First-principles data

We ran harmonic transition-state theory on r2SCAN+rVV10//rev-vdW-DF2 on the surface reaction CH3N(C)CHCN(CH2)CH3(ads) + O(ads) → CH3N(C)CHCN(CH)CH3(ads) + OH(ads) on Co(0001) (remark: the same calculation in rev-vdW-DF2 missed its lab check on barriers; its magnetic state may differ from rev-vdW-DF2's) and found that its lg(kf/s⁻¹) at 200 °C, site-normalised, unit coverages is 3.8, its lg(kf/s⁻¹) at 300 °C, site-normalised, unit coverages is 5.4 and its lg(kf/s⁻¹) at 400 °C, site-normalised, unit coverages is 6.6.
When the reaction Ru(CH2CHCHCH2)(CO)2* → Ru(CO)2* + CH2CHCHCH2* on Ru(0001) is calculated with harmonic transition-state theory on r2SCAN+rVV10//rev-vdW-DF2 (remark: the same calculation in rev-vdW-DF2 missed its lab check on barriers; the saddle has no imaginary mode on a rigid slab), the log10(kf/s⁻¹) at 200 °C is 11.0, the log10(kf/s⁻¹) at 300 °C is 11.3, the log10(kf/s⁻¹) at 400 °C is 11.5 and the common logarithm of the rate constant of the back reaction in s⁻¹ per site, at 300 °C and unit coverages is 6.9.